Calculated properties

* amorphous InGaZnO4 (cooled at 270 K/ps), In atom (neighbours O at 2.14, 2.15, 2.25 and 2.43 Å; nearest metal Zn at 2.86 Å; 3.22 Å from the defect) with the most spin in its sphere at an O vacancy holding one H (charge 0; as H on metal; the missing O was bonded to 2 In and 2 Zn; nearest metals Zn at 1.7 Å, Zn at 1.8 Å, Ga at 2.7 Å, In at 2.7 Å and Ga at 3.3 Å): LAK on r2SCAN geometries (remark: not checked against measurements; a learned potential made the glass; it may ionize in a larger cell; the isotropic part lacks core polarization; this form is never the stable one in HSE06) ¹¹⁵In isotropic hyperfine coupling constant 7036 MHz, smallest-magnitude principal value of the ¹¹⁵In hyperfine tensor 6969 MHz, middle eigenvalue of the In-115 hyperfine matrix (ordered by magnitude) 6984 MHz, ¹¹⁵In hyperfine interaction along the principal axis of strongest coupling 7156 MHz
* clean β-Si3N4(10-10) slab, Cl atom (in AlCl; bonded to Al) of reacted AlCl3 (split into AlCl (on N) and 2 × Cl (on Si)), adsorption density 0.76 nm⁻²: r2SCAN ΔSCF on r2SCAN+rVV10 geometries (remark: its lab check passed, but had no case like this; other products may be lower) Cl 2p3/2 BE (vs. E_vac of the adsorbate-free surface, one-point calibration to experiment) 205.10 eV
* a-SiC:H with 42 at.% H (modeled as Si40C44H60), reaction Si-Si + CH3OH → Si-OCH3 + H-Si of one molecule with one Si-Si bond, final state, representative 2.47 Å Si–Si bond, attacked Si with 3 C + 1 Si neighbours, leaving Si with 3 C + 1 Si neighbours at 101°, 110°, 119° to the bond: r2SCAN+rVV10 (remark: the glass is a bond-switching model) Bader effective charge of the Si being attacked 2.86 e, partial charge (Bader) on the leaving Si 2.70 e, Bader charge q of the O from the incoming molecule -1.40 e, Bader effective charge of the H atom that undergoes transfer -0.68 e
* 2H-AlN, Si-vacancy pair (Si_Al–Va_Al), charge +1, spin 3/2, about C1 symmetry, nucleus: Si with 4 N at 1.70 to 1.79 Å, part of the defect, 5.02 Å from the atom with the most spin: DD-PBE0 on HSE06 geometries (remark: the ground state is unsure; the isotropic part lacks core polarization) isotropic part of the ²⁹Si hyperfine tensor 2.54 MHz, silicon-29 dipolar hyperfine coupling constant (A∥ − A_iso)/2 -0.16 MHz
* gaseous CoF(CO)3, name: tricarbonylfluorocobalt: CCSD(T)//ωB97X-D3(BJ) (remark: not checked against measurements; a ground state's spin is unsure) vertical ionization energy 8.87 eV, vertical electron affinity (VEA) 0.98 eV
* non-crystalline Si2N2O with 1.7 NH2, 3.4 OH and 3.4 NH terminations per nm², surface Si atom (bonded to O and 3 N, and to O of the adsorbate; 1.9 Å below the adsorbate-free surface's top heavy atom) beside intact adsorbed acetone, adsorption density 0.85 nm⁻²: PBEsol ΔSCF on r2SCAN+rVV10 geometries (remark: its lab check passed, but had no case like this; one small patch, and a learned potential made the glass; the surface is metastable, as it has a lower form) Si 2p3/2 BE (vs. E_vac of the adsorbate-free surface, one-point calibration to experiment) 107.10 eV, Si 2p3/2 binding energy shift relative to the substrate peak 0.64 eV
* monoclinic HfO2 in P21/c, Sn on Hf's site next to Sr on Hf's site, charge -2, atom: O with 1 Sn at 1.95 Å, 1 Hf at 2.03 Å and 1 Sr at 2.30 Å, 2.0 Å from the defect: PBEsol ΔSCF on r2SCAN geometries (remark: such values missed their lab check) O 1s binding energy shift with respect to the corresponding site in the pristine bulk -0.82 eV, O 1s binding energy minus its site-averaged value in the defect-free lattice -1.05 eV
* the second transition state in the aqueous cleavage of the Si-C bond of Si(OH)3-CH2Si(OH)3 (a cluster model of SiC or SiCO) by HF2⁻, 3 further explicit waters, etchant at 1 mol/L, associative path; at this point: Si-C breaks and H transfer: ωB97M-V/SMD//B3LYP-D4 WBI of the Si–C bond to the leaving group 0.15, IAO atomic charge at the Si centre 1.94 e, q_IAO(leaving C) -1.29 e